First-principles data

At the PBE+D3(BJ) level, monoclinic S2 Se2 Sn1 Zr1 (P2/m) shows a cell volume per atom of 23.7 Å^3/atom.